First-principles data

## (0001)-oriented β-Si3N4 with surface concentrations of 6.0 × 10¹⁴ NH2/cm² and 6.0 × 10¹⁴ NH/cm², surface N atom (bonded to 2 H and Si, and to Zn of the adsorbate; donating an H bond to N; level with the adsorbate-free surface's top heavy atom) beside the adsorbed product of the step N-H* + ZnEt2 → N-ZnEt* + C2H6, adsorbate coverage of 0.67 per nm²
PBEsol ΔSCF on r2SCAN+rVV10 geometries results
remark: its lab check passed, but had no case like this; the product may have lower forms
BE(N 1s) relative to E_vac of the surface prior to adsorption (single-line experimental calibration): 402.52 eV
XPS chemical shift of N 1s from the substrate component: 1.97 eV